Si3O4Br2Cl2 in I41 by DD-r2SCANH with spin-orbit coupling → calculated band gap 9.47 eV
CoLa2O6Pt in R-3 by r2SCAN meta-GGA → calculated band gap 1.45 eV
CsAs in P21/c by r2SCAN+rVV10 → bulk modulus 18 GPa
UTi2H6 in R3 by r2SCAN meta-GGA → density 7.33 g/cm³, energy above competing phases 49 meV/atom, cohesive energy 3.66 eV/atom, states at Fermi level 0.36 per eV per atom
S6SrV3 in C2/m by r2SCAN meta-GGA → largest atomic moment 1.55 μB, magnetisation 0.27 T
Rb2SiBrF5 in I4mm by r2SCAN+rVV10 → density 3.72 g/cm³, energy above competing phases 38 meV/atom, cohesive energy 4.46 eV/atom
KSrMo8O12 in P4/m by r2SCAN meta-GGA → volume 11.9 Å³/atom
Be2C3Ta2 in R-3m by r2SCAN meta-GGA → energy of formation -0.49 eV/atom
Al2Ni3U in P6/mmm by r2SCAN meta-GGA → density 8.72 g/cm³, energy above competing phases 114 meV/atom, cohesive energy 4.87 eV/atom, states at Fermi level 0.76 per eV per atom
MnNi2O6Te in R3 by r2SCAN+U → net moment 0.50 μB/atom
CsS3Ta in P6_3mc by r2SCAN+rVV10 → density 4.96 g/cm³, energy above competing phases 13 meV/atom, cohesive energy 5.03 eV/atom
KNa3O5W in C2/m by DFT (PBE) → energy of formation -1.99 eV/atom
InLaPt in P-62m by r2SCAN meta-GGA → shear modulus 31 GPa, Young's modulus 85 GPa
NiO6ReY2 in P2_1/c by r2SCAN meta-GGA → energy of formation -2.65 eV/atom
In2Ni5O16Si4 in C2/m by r2SCAN+U → density 5.43 g/cm³, energy above competing phases 77 meV/atom
Cs3NiSiO5 in P21 by r2SCAN+U → volume 22.9 Å³/atom